With r²SCAN, we obtain for ScAsO₃ (R3m, #160) a hydrostatic charge constant (d_h) of 4.29 pC/N, an algebraically smallest principal piezoelectric strain constant under a polar-axis field of 1.3 pC/N, a largest shear component of the piezoelectric tensor d_ij of 27.6 pC/N and a maximum thickness-shear electromechanical coupling coefficient k² of 15.7 %.

Calculations on wurtzite-stannite Cu₂CdGeS₄ (Pmn2₁, #31) with r²SCAN yield a hydrostatic charge constant (d_h) of 0.6 pC/N, an algebraically smallest principal piezoelectric strain constant under a polar-axis field of -2.3 pC/N, a largest shear component of the piezoelectric tensor d_ij of 5.5 pC/N and a maximum thickness-shear electromechanical coupling coefficient k² of 1.2 %.